Computed values

Task: estimate the r2SCAN+rVV10 result for Ba$_{2}$MgIn$_{2}$As$_{4}$ (space group C2/m, monoclinic).
Answer: d$_{NN}$(In–As) 2.58 angstrom, d$_{NN}$(Mg–As) 2.81 angstrom and d$_{NN}$(Ba–As) 3.37 angstrom

Task: estimate the DFT-r2SCAN result for RbTlF2 (space group Pmc21).
Answer: d$_{NN}$(Tl–F) 2.42 angstrom and d$_{NN}$(Rb–F) 2.79 angstrom

Q: What does r2SCAN with spin–orbit coupling give for Na3CeCl7 (space group Cm)?
A: The SOC-corrected r2SCAN band gap is 0.90 eV.

Task: estimate the DFT-r2SCAN result for Mo$_{2}$RhPd (space group P4/mmm, tetragonal).
Answer: shear modulus G 131 GPa, elastic modulus 337 GPa, Poisson's coefficient ν 0.29, theoretical density 11.3 g/cm³, bulk modulus 267 GPa and elastic anisotropy (universal index) 1.2